First-principles data

| Crystal | Symmetry | Functional | Remark | Result | expt. |
|---|---|---|---|---|---|
| VTbO3 | Pnma, orthorhombic | DFT (r2SCAN) | 4f moments left out | largest atomic moment 1.50 μB; magnetisation 0.41 T; lead of parallel spins over the best other order 1 meV per magnetic atom | ordered moment 7.6 μB (for Tb, 1.5 K) |
| TaAu2 | I4/mmm | DFT (r2SCAN) | - | volume 17.6 Å³ per atom | - |
| Al2MgO4 spinel | - | DFT (r2SCAN) | - | net magnetic moment 0.00 μB per atom | - |
| WRhYO6 | P2_1, monoclinic | DFT (r2SCAN) | - | density 7.09 g/cm³; energy above competing phases 44 meV/atom; cohesive energy 6.23 eV/atom | - |
| Ru3Ta2 | P2/m, monoclinic | DFT (r2SCAN) | - | formation energy -0.41 eV per atom | - |
| SnFe4MoTi2 | P4/mmm, tetragonal | DFT (r2SCAN) | - | formation energy -0.03 eV per atom | - |
| Al5Fe2 | P4/mmm, tetragonal | DFT (r2SCAN) | not an altermagnet | spin polarisation of a current along its best direction 0.00 %; largest altermagnetic splitting 0.00 eV; mean altermagnetic splitting 0.000 eV | - |
| ScF3 | P6/mmm, hexagonal | DD-r²SCANH | - | calculated band gap 13.34 eV | - |
| Ga2MnCl8 | Pc, monoclinic | r²SCAN+U+rVV10 | - | bulk modulus 15 GPa | - |
| NiV2 | Cmmm, orthorhombic | DFT (r2SCAN) | - | volume 12.2 Å³ per atom | - |
| CuTaLaSi | I4_1/amd, tetragonal | DFT (r2SCAN) | - | formation energy -0.48 eV per atom | - |
| AgPt2S3 | P42/mmc | DFT (r2SCAN) | - | density 8.25 g/cm³; energy above competing phases 75 meV/atom; states at Fermi level 0.27 per eV per atom | - |